First-principles data

Crystal	Space group	Functional	ΔE_f [eV per atom]
BiNaTe2	R-3m, No. 166	r²SCAN	-0.65